Ce6Ga2ON (Fm-3m, #225) by DFT (r2SCAN) (remark: doubtful) -> E_form -1.22 eV atom⁻¹
AlB3N3Sb (R3m, #160) by MS-PBEl -> E_form -0.15 eV atom⁻¹
AlGaS2Te (Cc, #9) by DFT-PBEsol -> E_form -0.72 eV atom⁻¹
Rb2AuBi (Cmcm) by r2SCAN+SOC -> E_form -0.50 eV atom⁻¹
Zr2N2O (C2/m, #12) by LAK (remark: doubtful: it includes the strain energy of another functional's geometry) -> E_form -2.34 eV atom⁻¹
Ag5AuCu2 (I4/mmm) by rev-vdW-DF2 (remark: doubtful: it includes the strain energy of another functional's geometry) -> E_form 0.03 eV atom⁻¹
Ba3Sb2S4Te2 (R-3m, #166) by r2SCAN+rVV10 -> E_form -1.42 eV atom⁻¹
YRh2GeAs (I4mm, #107) by SG4 -> E_form -0.95 eV atom⁻¹
Au3SbSe4 (I-42m, #121) by DFT (LDA) (remark: doubtful: it includes the strain energy of another functional's geometry) -> E_form 0.10 eV atom⁻¹
Ca2ScS3 (P-3m1, #164) by hybrid DFT (HSE06) -> E_form -2.19 eV atom⁻¹
SrScGa (P4/nmm) by DFT-PBEsol -> E_form -0.39 eV atom⁻¹
Mg3ZnSe4 (Amm2, #38) by hybrid DFT (HSE06) -> E_form -1.27 eV atom⁻¹
HgCd3STe3 (R3m, #160) by r2SCAN+rVV10 -> E_form -0.46 eV atom⁻¹
HfSeH2 (Pmn21, #31) by RPA@r2SCAN -> E_form -0.79 eV atom⁻¹
Hf3TiC4 (Pmmm) by PET-OMAD-S (machine-learned potential) -> E_form -0.95 eV atom⁻¹
Zr2GeSi2 (C2/c) by DFT-PBEsol -> E_form -0.70 eV atom⁻¹